DFT results

bare monoclinic ZrO2(-111), surface Zr atom (bonded to 6 O, and to S of the adsorbate; 1.1 Å below the adsorbate-free surface's top heavy atom) beside intact adsorbed MeSH, coverage 0.75 per nm²
functional: PBEsol ΔSCF on r2SCAN+rVV10 geometries
remark: its lab check passed, but had no case like this; its calibration, in a metal, may not carry over; at best metastable, as a reacted form is lower; less sure for a transition metal in a compound
EB(Zr 3d5/2) (adsorbate-free surface E_vac = 0, calibrated to one experimental line): 186.48 eV